DFT-r2SCAN run on Hg4CrGaO7 (space group P63/mmc) finished: calculated gap between filled and empty bands at the mesh's k-points, which can be wider than the band gap (0 if under 0.1 eV) = 0.00 eV
DFT-PBEsol run on Th₂N₂S (space group I4/mmm) finished: formation energy = -1.95 eV/atom
r²SCAN+rVV10 run on AlAgCoSb (space group Pmn2₁) (remark: doubtful: it includes the strain energy of another functional's geometry) finished: formation energy = 0.14 eV/atom
DFT-PBEsol run on Ni₉PtFe₂ (space group P4/mmm) finished: volume = 11.0 Å³/atom
r²SCAN+rVV10 run on Ag₂ReCl₆ (space group R3̄) (remark: not the ground state) finished: largest spin moment on one atom = 2.473 μB
DFT-r2SCAN run on InSc₄YN₆ (space group Cm) (remark: without LO-TO splitting) finished: highest zone-center phonon frequency = 654 cm-1
MACE-MPA-0 (machine-learned potential) run on PtCoFe (space group I4mm) finished: volume = 13.1 Å³/atom
DFT-PBE run on TaSbO₅ (space group I4mm), at 7.5 GPa finished: change in volume = -6.023 %